{"compound": "F (CN = 3) neighboring Al in a polar HfO2 host with Δμ(O) set to −3.9 eV", "method": "VASP (PBEsol, Makov-Payne)", "remark": "Fermi level 2 eV below the conduction edge", "formation energy [eV]": -0.112}